[LDA] AlNbO₆Pb₂ in Pmm2, orthorhombic: calculated largest gap near EF = 1.355 eV, calculated energy gap between occupied and unoccupied states = 1.355 eV
[PBEsol] As₄P₃Sb in R3m, rhombohedral: DOS within ~0.4 eV of EF = 0.190 states/eV per atom, energy of mixing ΔE_mix (reference states: AsP and SbAs, both in space group R3m) = 68.04 meV atom⁻¹